DFT results

Task: estimate the r2SCAN meta-GGA result for Hf₂Ti₄In₂C (I4/mmm).
Answer: formation energy from the elements -0.40 eV atom⁻¹

Q: What does PET-OMat-S (machine-learned potential) give for ordered Mo₂As₂.₅P₀.₅ (Cm)?
A: The formation energy from the elements is -0.31 eV atom⁻¹.